Within r²SCAN, CaMn$_{4}$S$_{8}$ (R$\bar{3}$m, #166) is found to have a Ca 3d contribution to N(E$_{F}$) in states per eV per Ca atom of 0.079, a Mn 3d contribution to N(E$_{F}$) in states per eV per Mn atom of 0.40 and a S 3p contribution to N(E$_{F}$) in states per eV per S atom of 0.26. AmCs$_{2}$Nb$_{2}$O$_{7}$ (Cmcm, #63) was studied in r²SCAN, where its Am 6d contribution to N(E$_{F}$) in states per eV per Am atom equals 0.038, its Am 5f contribution to N(E$_{F}$) in states per eV per Am atom equals 2.30, its Nb 4d contribution to N(E$_{F}$) in states per eV per Nb atom equals 0.26 and its O 2p contribution to N(E$_{F}$) in states per eV per O atom equals 0.024. Within r²SCAN, Al$_{3}$Cu$_{2}$HfIrZr$_{2}$ (Amm2, #38) is found to have a Hf 5d contribution to N(E$_{F}$) in states per eV per Hf atom of 1.17, a Zr 4d contribution to N(E$_{F}$) in states per eV per Zr atom of 1.17, an Ir 5d contribution to N(E$_{F}$) in states per eV per Ir atom of 0.43, a Cu 3d contribution to N(E$_{F}$) in states per eV per Cu atom of 0.20 and an Al 3p contribution to N(E$_{F}$) in states per eV per Al atom of 0.45. In$_{2}$MgRh (Cmcm, #63) was studied in r²SCAN, where its Rh 4d contribution to N(E$_{F}$) in states per eV per Rh atom equals 0.39, its In 5s contribution to N(E$_{F}$) in states per eV per In atom equals 0.056 and its In 5p contribution to N(E$_{F}$) in states per eV per In atom equals 0.36. Within r²SCAN, NdCrB4 (Pbam) is found to have a Nd 5d contribution to N(E$_{F}$) in states per eV per Nd atom of 0.11, a Cr 3d contribution to N(E$_{F}$) in states per eV per Cr atom of 0.14 and a B 2p contribution to N(E$_{F}$) in states per eV per B atom of 0.017. LaRh3Pt2 (P6/mmm) was studied in r²SCAN, where its La 5d contribution to N(E$_{F}$) in states per eV per La atom equals 0.20, its La 4f contribution to N(E$_{F}$) in states per eV per La atom equals 0.057, its Rh 4d contribution to N(E$_{F}$) in states per eV per Rh atom equals 0.95 and its Pt 5d contribution to N(E$_{F}$) in states per eV per Pt atom equals 0.43. Within r²SCAN, Mg5Ir2 (P63/mmc) is found to have an Ir 5d contribution to N(E$_{F}$) in states per eV per Ir atom of 0.42. Within r²SCAN, Au$_{3}$Ga$_{2}$Pd$_{3}$ (P$\bar{6}$2m, #189) is found to have a Pd 4d contribution to N(E$_{F}$) in states per eV per Pd atom of 0.38, an Au 5d contribution to N(E$_{F}$) in states per eV per Au atom of 0.14, a Ga 4s contribution to N(E$_{F}$) in states per eV per Ga atom of 0.10 and a Ga 4p contribution to N(E$_{F}$) in states per eV per Ga atom of 0.59.